* baddeleyite-type HfO2, calcium-vacancy pair (CaHf–VO), oxygen site having 3 hafnium neighbours, mean distance 2.08 Å, excess of spin-up over spin-down worth 0 μB at charge +2 and 1 μB at charge +1, charge +1 relaxed to a metastable form: r2SCAN meta-GGA (remark: one charge is never the lowest (negative U); the carrier changes its orbital on the way; one vibration describes it poorly; from an extrapolated curve; such barriers missed their lab check, and real ones can be far lower) classical barrier to electron trapping by the defect in charge state +2, from configuration-coordinate curves 0.01 eV, Marcus-theory energy barrier to electron capture, initial charge +2 0.03 eV
* GaN, magnesium-zinc pair (MgGa–ZnGa), net magnetization 1 μB (q = -1), 0 μB (q = -2): HSE06 hybrid DFT (remark: the pair isn't bound at some charges; from an extrapolated curve; such barriers missed their lab check, and real ones can be far lower) classical hole-capture energy barrier from the crossing of the configuration-coordinate curves, initial charge -2 0.36 eV
* AlN, carbon-vacancy pair (CN–VAl), N↑ − N↓ equivalent to 1 μB at q = +1 and 0 μB at q = 0, higher-lying local minimum at q = +1: HISS (remark: it has rearranged away from the named sites; one charge is never the lowest (negative U); the same atoms are lower as another defect; such barriers missed their lab check, and real ones can be far lower) classical barrier to electron trapping by the defect in charge state +1, from configuration-coordinate curves 2.46 eV, Marcus-theory energy barrier to electron capture, initial charge +1 2.23 eV, hole capture barrier from Marcus theory (initial charge state 0) 0.53 eV
* ordered Hf0.5Zr0.5O2 (space group Pc), nitrogen in an interstitial position (N_i), net magnetization 0 μB (q = +1), 1 μB (q = 0): HISS (remark: a lower electronic state was found; one vibration describes it poorly; the carrier changes its orbital on the way; the host also self-traps holes; such barriers missed their lab check, and real ones can be far lower) classical hole-capture energy barrier from the crossing of the configuration-coordinate curves, initial charge 0 0.32 eV, hole capture barrier from Marcus theory (initial charge state 0) 0.00 eV